Simulation summary

Compound & System & Method & Remark & Result \\
\hline
a 5-atom Mo cluster on TiN(111), with a full layer of O in the places of the next N & lowest form found, unreacted with the surface & RPBE & the same calculation in r2SCAN+rVV10 missed its lab check; an idealized termination & cluster binding energy per atom vs. separated adatoms on the surface (positive = bound) 0.85 eV; energy required to detach a single atom from the cluster onto the bare surface as an isolated adatom 1.49 eV; E_form per atom (vs. bulk metal) 2.29 eV; per-atom atomization energy of the supported cluster, to free atoms and the bare surface 3.36 eV; fragmentation energy into adsorbed clusters of 3 and 2 atoms 2.43 eV \\
a 2-atom Ru cluster on α-cristobalite SiO2(101) with 4.9 single silanols per nm² & lowest form found, unreacted with the surface & DFT-PBEsol & the same calculation in r2SCAN+rVV10 missed its lab check; may include a change of the surface itself; rests on an intact structure that is metastable against reacting with the surface; a cluster changed between flat and heaped in this method; the flat form isn't level & cluster binding energy per atom vs. separated adatoms on the surface (positive = bound) 1.50 eV; energy required to detach a single atom from the cluster onto the bare surface as an isolated adatom 2.99 eV \\
a 3-atom Pd cluster on monolayer WSe2 & lowest form found, unreacted with the surface & DFT-PBEsol & the same calculation in r2SCAN+rVV10 missed its lab check & cluster binding energy per atom vs. separated adatoms on the surface (positive = bound) 0.20 eV; energy required to detach a single atom from the cluster onto the bare surface as an isolated adatom 0.49 eV; E_form per atom (vs. bulk metal) 1.85 eV; per-atom atomization energy of the supported cluster, to free atoms and the bare surface 2.59 eV \\
2-atom gold cluster on the (100) surface of copper & lowest-lying isomer found, unreacted with the support & DFT-PBEsol & the same calculation in r2SCAN+rVV10 missed its lab check & cluster binding energy per atom vs. separated adatoms on the surface (positive = bound) 0.09 eV; energy required to detach a single atom from the cluster onto the bare surface as an isolated adatom 0.18 eV; E_form per atom (vs. bulk metal) -0.01 eV; per-atom atomization energy of the supported cluster, to free atoms and the bare surface 3.74 eV \\
nickel cluster (n = 5) on a bare alpha-phase Al2O3(0001) substrate & lowest-lying isomer found, unreacted with the support & r²SCAN+rVV10 & this method missed its lab check; the flat form isn't level & cluster binding energy per atom vs. separated adatoms on the surface (positive = bound) 1.31 eV; energy required to detach a single atom from the cluster onto the bare surface as an isolated adatom 2.28 eV; E_form per atom (vs. bulk metal) 1.51 eV; per-atom atomization energy of the supported cluster, to free atoms and the bare surface 3.34 eV; fragmentation energy into adsorbed clusters of 3 and 2 atoms 2.59 eV \\
a 2-atom Au cluster on bare AlN(10-10) & lowest form found, unreacted with the surface & rev-vdW-DF2 & the same calculation in r2SCAN+rVV10 missed its lab check & cluster binding energy per atom vs. separated adatoms on the surface (positive = bound) 0.66 eV; energy required to detach a single atom from the cluster onto the bare surface as an isolated adatom 1.31 eV; E_form per atom (vs. bulk metal) 0.57 eV; per-atom atomization energy of the supported cluster, to free atoms and the bare surface 2.80 eV \\
cluster of 3 gold atoms on a bare (10-10)-oriented wurtzite ZnO substrate & lowest-lying isomer found, unreacted with the support & rev-vdW-DF2 & the same calculation in r2SCAN+rVV10 missed its lab check; the flat form isn't level & cluster binding energy per atom vs. separated adatoms on the surface (positive = bound) 0.73 eV; energy required to detach a single atom from the cluster onto the bare surface as an isolated adatom 0.45 eV; E_form per atom (vs. bulk metal) 1.16 eV; per-atom atomization energy of the supported cluster, to free atoms and the bare surface 2.21 eV \\
a 2-atom Ru cluster on Ta(110) & lowest form found, unreacted with the surface & RPBE & the same calculation in r2SCAN+rVV10 missed its lab check & cluster binding energy per atom vs. separated adatoms on the surface (positive = bound) -0.14 eV; energy required to detach a single atom from the cluster onto the bare surface as an isolated adatom -0.28 eV; E_form per atom (vs. bulk metal) -0.29 eV; per-atom atomization energy of the supported cluster, to free atoms and the bare surface 6.27 eV \\
tungsten cluster (n = 5) on a bare alpha-phase MoO3(010) substrate & lowest-lying isomer found, unreacted with the support & r²SCAN+rVV10 & this method missed its lab check; an atom lies within the surface; may include a change of the surface itself; a much lower form may have been missed; rests on an intact structure that is metastable against reacting with the surface & cluster binding energy per atom vs. separated adatoms on the surface (positive = bound) -0.37 eV \\
5-atom rhodium cluster on the (111) surface of iridium & lowest-lying isomer found, unreacted with the support & r²SCAN+rVV10 & this method missed its lab check; its magnetic state differs between methods & cluster binding energy per atom vs. separated adatoms on the surface (positive = bound) 0.62 eV; E_form per atom (vs. bulk metal) 0.68 eV; per-atom atomization energy of the supported cluster, to free atoms and the bare surface 5.11 eV; fragmentation energy into adsorbed clusters of 3 and 2 atoms 1.09 eV \\
6-atom Mo nanocluster on adsorbate-free beta-Si3N4(0001) & lowest-lying isomer found, unreacted with the support & HSE06+D3(BJ)//r²SCAN+rVV10 & the same calculation in r2SCAN+rVV10 missed its lab check; the program warned about an electronic state; the surface is metastable, as it has a lower form; the flat form isn't level & cluster binding energy per atom vs. separated adatoms on the surface (positive = bound) -0.32 eV; per-atom atomization energy of the supported cluster, to free atoms and the bare surface 4.93 eV; fragmentation energy into adsorbed clusters of 4 and 2 atoms -1.21 eV \\
In_4 on clean ZrN(100) & lowest-lying isomer found, unreacted with the support & r²SCAN+rVV10 & this method missed its lab check & cluster binding energy per atom vs. separated adatoms on the surface (positive = bound) 0.33 eV; energy required to detach a single atom from the cluster onto the bare surface as an isolated adatom 0.58 eV; per-atom atomization energy of the supported cluster, to free atoms and the bare surface 2.93 eV; fragmentation energy into adsorbed clusters of 2 and 2 atoms 0.29 eV \\
Ru_5/m-ZrO2(-111) (clean surface) & lowest-lying isomer found, unreacted with the support & DFT-PBEsol & the same calculation in r2SCAN+rVV10 missed its lab check; rests on an intact structure that is metastable against reacting with the surface & cluster binding energy per atom vs. separated adatoms on the surface (positive = bound) 1.60 eV; energy required to detach a single atom from the cluster onto the bare surface as an isolated adatom 2.83 eV \\
3-atom Ir cluster on bare NiSi(010), in the setting Pnma, whose b is the shortest axis & minimum-energy geometry found, adsorbate–surface reaction allowed & RPBE & the same calculation in r2SCAN+rVV10 missed its lab check; may include a change of the surface itself; it reacts with the surface, and a lower structure may well be missing; the thin slab distorts; the surface is metastable, as it has a lower form & cluster binding energy per atom vs. separated adatoms on the surface (positive = bound) 0.15 eV; E_form per atom (vs. bulk metal) -0.69 eV; per-atom atomization energy of the supported cluster, to free atoms and the bare surface 7.22 eV \\
a 5-atom Mo cluster on Ti(0001) & lowest form found, unreacted with the surface & DFT-PBEsol & the same calculation in r2SCAN+rVV10 missed its lab check; includes a change of the slab's own moment; the program warned about an electronic state; the slab's magnetism may be an artefact & cluster binding energy per atom vs. separated adatoms on the surface (positive = bound) 0.62 eV \\
Ta_n cluster (n = 3) adsorbed on a 1T-phase PtSe2 monolayer & minimum-energy geometry found, adsorbate–surface reaction allowed & rev-vdW-DF2 & the same calculation in r2SCAN+rVV10 missed its lab check; an atom lies within the surface; it reacts with the surface, and a lower structure may well be missing & cluster binding energy per atom vs. separated adatoms on the surface (positive = bound) 0.99 eV; E_form per atom (vs. bulk metal) -0.18 eV; per-atom atomization energy of the supported cluster, to free atoms and the bare surface 8.44 eV \\